monoclinic Be8Se5O3 in Cm, monoclinic by DFT-r2SCAN (remark: doubtful: the cell and its end members may not have kept one structure) -> BeO–BeSe mixing energy (P63mc endmembers as reference) 326.2 meV/atom